formula  symmetry  case  theory  remark  result
LuGeNO2  Imma  -  r2SCAN meta-GGA  -  ΔEf -1.93 eV/atom
barium strontium gallium silicide (BaSr3Ga4Si4)  P-6m2  -  HSE06 hybrid DFT  -  average DOS within approximately ±0.4 eV of the Fermi level 0.324 states/eV per atom; maximum zone-centre phonon frequency ω_max of the modelled cell 369.5 cm-1; energy of mixing ΔE_mix (reference states: SrGaSi and BaGaSi, both in space group P-6m2) 6.051 meV per atom
CaSr5GeO8  Immm  -  r2SCAN+D3(BJ)-ATM  doubtful: it includes the strain energy of another functional's geometry  ΔEf -2.80 eV/atom
Ca-Au-Zn compound Ca4AuZn  P4/mmm  -  PET-OMat-S (machine-learned potential)  -  single-crystal elastic constant C44 16.67 GPa; isotropic Poisson ratio (VRH) 0.263; polycrystalline longitudinal sound velocity 3.475 km s⁻¹; transverse sound velocity vt of the polycrystalline aggregate 1.970 km s⁻¹; Debye temperature from elastic wave velocities 209.8 K
Ca3BBiO3  P6_3/mmc  -  r2SCAN meta-GGA  -  directional harmonic mean hole mass ⟨1/mh*⟩⁻¹ 0.540 m0
yttrium germanide (YGe)  P2_1/m  -  SevenNet-0 (machine-learned potential)  -  maximum zone-centre phonon frequency ω_max of the modelled cell 162.2 cm-1
MgZn2Se2Te  P3m1  -  DFT (PBEsol)  -  computed VBM–CBM gap 0.37 eV
Zn2MgSeTe2  P3m1  +3.6% strain applied along the [0001] axis  DFT (PBEsol)  -  softest optical mode frequency at q = 0 (negative if unstable) 37.22 cm-1; lattice thermal conductivity (κxx + κyy + κzz)/3 at 300 K 6.319 W m⁻¹ K⁻¹; lattice contribution to the thermal conductivity normal to the c axis at 300 K 6.551 W m⁻¹ K⁻¹; lattice thermal conductivity in the c direction at 300 K 5.855 W m⁻¹ K⁻¹; direction-averaged lattice contribution to the thermal conductivity at 300 K with every element isotopically pure 6.534 W m⁻¹ K⁻¹
Cs2GeCl5Br  I4mm  +1.6% strain applied along the [110] axis  r2SCAN meta-GGA  -  strain energy per atom 0.328 meV per atom; axial stress under uniaxial loading (tensile positive) 0.209 GPa
CuC2NH2Br  P-1  -  rVV10  -  softest optical mode frequency at q = 0 (negative if unstable) 35.52 cm-1
Sr3AsBr3  Pm-3m  -  MS0  -  ΔEf -2.04 eV/atom
ordered Ge0.375Sn0.625  R3m  -  mTASK  -  computed VBM–CBM gap 0.00 eV
AuCuTlRbI4  C2  -1% strain applied along the [100] axis  HSE06 hybrid DFT  -  longest Cu–X distance (X = first-shell neighbor) 2.838 Å; average transverse strain 0.369 %
CaYAu2Zn2  C2/m  -  HSE06 hybrid DFT  -  computed VBM–CBM gap 0.00 eV
hexagonal-diamond Ge  -  [0001]–[11-20] shear strain: +3%  r2SCAN meta-GGA  -  strain energy per atom 2.862 meV per atom; shear stress τ 1.337 GPa
Sc2CAs  P63/mmc  -  LAK  -  average volume per atom 16.7 Å³/atom
cadmium mercury zinc sulfide (Cd2Hg2ZnS5)  I-4m2  under biaxial strain of -1.5% in the (001) plane, other dimensions fixed  Stillinger-Weber (force field)  -  strain energy per atom 5.464 meV per atom; mean in-plane stress σ∥ (positive = tensile) -2.520 GPa
ordered ZnS0.75Te0.25  P3m1  -  HLE16  -  directional harmonic mean hole mass ⟨1/mh*⟩⁻¹ 0.423 m0
Hf3CB2  I4/mmm  -  DFT (PBEsol)  -  softest optical mode frequency at q = 0 (negative if unstable) 110.0 cm-1; phonon-limited basal-plane resistivity at 300 K 8.245 μΩ·cm; phonon contribution to the c-axis resistivity at 300 K 8.725 μΩ·cm; e-ph coupling constant 0.331; electronic mean free path ℓ at 300 K 11.23 nm
aluminum antimonide (AlSb)  P6_3/mmc  -  HSE06 hybrid DFT  doubtful: it includes the strain energy of another functional's geometry  relative energy vs. the sphalerite-type polymorph 266.3 meV per atom
beryllium zinc telluride (BeZnTe2)  P-4m2  -  DFT (PBEsol)  -  static relative permittivity 10.1
Ta-Pd-In compound TaPd2In  P4/mmm  -  OFR2  -  ΔEf -0.36 eV/atom
Ti-W-Ir compound Ti3WIr2  P4/mmm  -  WC  -  average DOS within approximately ±0.2 eV of the Fermi level 0.701 states/eV per atom
Ba-Sr-Au-Bi compound BaSrAuBi  F-43m  -  PBEsol+D3(BJ)  doubtful: the gap is so narrow that the bands may be inverted  me* 0.10 m0